[r2SCAN+U] rhombohedral Ni4MnO5 [No. 166]: largest local moment = 4.18 μB, saturation magnetic polarisation J_s = 0.00 T, FM stabilisation energy against the most favourable competing order = -105 meV per magnetic atom
[r2SCAN] YNiP [P-6m2]: mass per unit volume = 5.85 g/cm3, energy above the convex hull of competing phases = -56 meV per atom, E_coh per atom = 5.39 eV per atom, density of states at the Fermi energy = 0.46 per eV per atom
[r2SCAN] orthorhombic LiSrSb [No. 62]: mass per unit volume = 4.35 g/cm3, energy above the convex hull of competing phases = -79 meV per atom, E_coh per atom = 3.11 eV per atom
[r2SCAN+rVV10] trigonal Fe3Rh2Sn [No. 164]: theoretical VBM–CBM gap = 0.00 eV